Calculated properties

| Compound | Case | Functional | Remark | Result |
|---|---|---|---|---|
| isolated neutral As–Kr atom pair | lowest electronic state found, spin-unrestricted | scalar-relativistic r2SCAN | - | twice the total spin projection (2S_z) at 0.7 Å 1; twice the total spin projection (2S_z) at 0.8 Å 1; twice the total spin projection (2S_z) at 0.9 Å 1; twice the total spin projection (2S_z) at 1 Å 1; twice the total spin projection (2S_z) at 1.1 Å 1; twice the total spin projection (2S_z) at 1.2 Å 1 |
| an isolated pair of neutral Si and Pb atoms | lowest electronic state found, spin-unrestricted | scalar-relativistic CCSD(T) | unlike r2SCAN's | twice the total spin projection (2S_z) at 2 Å 0.00 |
| isolated neutral Cr–Br atom pair | lowest electronic state found, spin-unrestricted | scalar-relativistic r2SCAN | - | twice the total spin projection (2S_z) at 2 Å 5 |
| isolated neutral Cu–Ag atom pair | lowest electronic state found, spin-unrestricted | scalar-relativistic ωB97M-V | unlike r2SCAN's | twice the total spin projection (2S_z) at 0.3 Å 2; twice the total spin projection (2S_z) at 1 Å 0.00 |
| an isolated pair of neutral Zn and Os atoms | lowest electronic state found, spin-unrestricted | scalar-relativistic LDA | unlike r2SCAN's | twice the total spin projection (2S_z) at 1.4 Å 0.00; twice the total spin projection (2S_z) at 1.8 Å 2 |
| an isolated pair of neutral Ar and Hg atoms | lowest electronic state found, spin-unrestricted | scalar-relativistic r2SCAN | - | twice the total spin projection (2S_z) at 2.2 Å 0.00; twice the total spin projection (2S_z) at 2.4 Å 0.00; twice the total spin projection (2S_z) at 2.6 Å 0.00; twice the total spin projection (2S_z) at 2.8 Å 0.00; twice the total spin projection (2S_z) at 3 Å 0.00; twice the total spin projection (2S_z) at 3.25 Å 0.00 |
| isolated neutral S–Nb atom pair | lowest electronic state found, spin-unrestricted | scalar-relativistic r2SCAN | - | twice the total spin projection (2S_z) at 1.1 Å 1; twice the total spin projection (2S_z) at 1.3 Å 3; twice the total spin projection (2S_z) at 1.4 Å 3; twice the total spin projection (2S_z) at 1.5 Å 3; twice the total spin projection (2S_z) at 1.6 Å 3; twice the total spin projection (2S_z) at 1.8 Å 3 |
| isolated neutral N–Au atom pair | lowest electronic state found, spin-unrestricted | scalar-relativistic r2SCAN | - | twice the total spin projection (2S_z) at 0.2 Å 0.00; twice the total spin projection (2S_z) at 0.25 Å 0.00; twice the total spin projection (2S_z) at 0.3 Å 0.00; twice the total spin projection (2S_z) at 0.35 Å 0.00; twice the total spin projection (2S_z) at 0.4 Å 0.00; twice the total spin projection (2S_z) at 0.45 Å 2 |
| isolated neutral P–Bi atom pair | lowest electronic state found, spin-unrestricted | scalar-relativistic CCSD(T) | unlike r2SCAN's | twice the total spin projection (2S_z) at 0.6 Å 0.00 |
| isolated neutral Kr–Re atom pair | lowest electronic state found, spin-unrestricted | scalar-relativistic LDA | unlike r2SCAN's | twice the total spin projection (2S_z) at 2 Å 3 |
| isolated neutral Ge–Re atom pair | lowest electronic state found, spin-unrestricted | scalar-relativistic ωB97M-V | unlike r2SCAN's | twice the total spin projection (2S_z) at 1.3 Å 1 |
| isolated neutral Mo–Pb atom pair | lowest electronic state found, spin-unrestricted | scalar-relativistic ωB97M-V | unlike r2SCAN's | twice the total spin projection (2S_z) at 1.4 Å 0.00 |